First-principles data

the reaction Al(N(CH3)2)2(Cp)* → Al(N(CH3)2)(Cp)* + N(CH3)2* on Al/Cu-terminated η2-CuAl(001) (axes b < c < a) was studied in harmonic transition-state theory on r²SCAN+rVV10//rev-vdW-DF2 (remark: the same calculation in rev-vdW-DF2 missed its lab check on barriers), where its log10 of the backward rate constant in s⁻¹ (300 °C, per site at unit coverages) equals 9.9 and its log10 of the reaction probability per collision from the gas (300 °C) equals 0.0.
the reaction Si2H6* → 2 SiH3* on Rh(111) precovered with 2.5 Me-amd per nm² (1.57 nm² cell, Me-amd: N,N'-dimethylacetamidinate) was studied in harmonic transition-state theory on r²SCAN+rVV10//rev-vdW-DF2 (remark: the same calculation in rev-vdW-DF2 missed its lab check on clean surfaces' barriers; a bond is so stretched that an adsorbate may be little more than its pieces; the path may rise further; only an estimate, as no saddle converged; the slab's lower magnetic state isn't used; further bonds break past the saddle), where its log10 of the backward rate constant in s⁻¹ (300 °C, per site at unit coverages) equals -33.3.
the Langmuir–Hinshelwood step Al(CH3)3* + WBr5* → Al(CH3)3Br* + WBr4* on W(110) was studied in harmonic transition-state theory on RPBE//rev-vdW-DF2 (remark: a bond is so stretched that an adsorbate may be little more than its pieces; only an estimate, as no saddle converged), where its log10 of the backward rate constant in s⁻¹ (300 °C, per site at unit coverages) equals 3.2.
the reaction Ir(EtCp)(cod)* → Ir(cyclo[CH2CH2CHCHCH2CHCHCH])(EtCp)* + H* on Ir(100) (cod: 1,5-cyclooctadiene) was studied in harmonic transition-state theory on r²SCAN+rVV10//rev-vdW-DF2 (remark: the same calculation in rev-vdW-DF2 missed its lab check on barriers; an adsorbate's ring lies on the surface, and has nearly left its metal), where its log10 of the backward rate constant in s⁻¹ (300 °C, per site at unit coverages) equals -21.1.